Calculations on InSnSe3 [P-31m] with r²SCAN+D3(BJ) yield a lattice constant a of 6.791 Å, a lattice constant c of 6.964 Å, a density of 5.618 g/cm³ and a mean distance to the nearest neighbour of 2.599 Å. With r²SCAN+rVV10, we obtain for Ta₂WMoC₄ [Pmm2, No. 25] (remark: doubtful: it includes the strain energy of another functional's geometry) a formation energy of -0.25 eV/atom.